Calculated properties

formula  space group  method  refractive index at long wavelengths  electronic permittivity  refractive index at 589 nm  birefringence at long wavelengths  birefringence at 589 nm  Abbe number
Tl3AsO4  P63, hexagonal  r²SCAN shifted to the HSE06 gap  2.08  4.32  2.17  0.024  0.035  15